interstitial F at the coincidence interface of tetragonal MoSi2(110) with two sheets of graphene (one solute in every 0.71 nm², 4:13 surface cells coincident, 13.9° twist, graphene lattice strained by 2.1% and 1.8%) was studied in r2SCAN+rVV10 (remark: not checked against measurements; an idealized interface, with no sites tried inside the graphene), where its energy to move a solute from an interstitial site in bulk MoSi2 to the MoSi2 fracture surface (negative if bound) equals -6.20 eV. Within r2SCAN, B_i at the t-MoSi2(110)/Ru(0001) commensurate interface (interfacial solute density of one atom per 1.24 nm², 7:19 surface cells in coincidence at 4.2°, ruthenium layer strained by 1.6% and 1.3%) (remark: not checked against measurements; an idealized interface, with no sites tried inside the Ru; the conductor would break within itself first) is found to have an energy to move a solute from an interstitial site in bulk MoSi2 to the MoSi2 fracture surface (negative if bound) of -1.52 eV.